Calculated properties

[r²SCAN] Zr3AgZn2 (#123) (remark: doubtful: it relaxed to a cell whose proportions differ from the given one's by over 8%): bulk modulus K = 113 GPa
[MACE-MPA-0 (machine-learned potential)] Ba4Ge3O10 (#139): average volume per atom = 13.7 Å³/atom
[mBJ] KAgH2F4 (I422): CBM effective mass = 0.75 m_0
[r²SCAN] Cr2AlB2 MAB phase: average volume per atom = 9.3 Å³/atom